- β-Ga$_{2}$O$_{3}$ film (C2/m phase, (100) orientation, free-standing, 6 cation layers), Miller indices for a 12.2 × 3.0 × 5.8 Å cell, 2×1 supercell, unpassivated, 2 Mg_Ga + 1 V_O per 35 Å² cell, dopants in the subsurface cation layer: r2SCAN+rVV10 (remark: not checked against measurements) mean bond-vector displacement upon doping in cation plane 1 from the face nearest the dopants 0.14 angstrom, mean bond-vector displacement upon doping in cation plane 2 from the face nearest the dopants 0.64 angstrom, mean bond-vector displacement upon doping in cation plane 3 from the face nearest the dopants 0.06 angstrom, mean bond-vector displacement upon doping in cation plane 4 from the face nearest the dopants 0.01 angstrom, mean bond-vector displacement upon doping in cation plane 5 from the face nearest the dopants 0.00 angstrom, mean bond-vector displacement upon doping in cation plane 6 from the face nearest the dopants 0.00 angstrom